Calculated properties

| formula | symmetry | functional | remark | zone-center TO phonon frequency [cm⁻¹] | measured |
|---|---|---|---|---|---|
| CuBa2TeO6 | C2/m | r2SCAN+rVV10 | the highest polar mode's | 706 | - |
| monoclinic GaTe | - | BLYP | it relaxed far from the starting structure; the highest polar mode's | 244 | - |
| MnBaO3 | P63mc | GGA-PBEsol | the highest polar mode's | 605 | - |
| B1 AgBr | - | rVV10 | - | 84.0 | zone-centre TO phonon = 79.63 cm⁻¹ |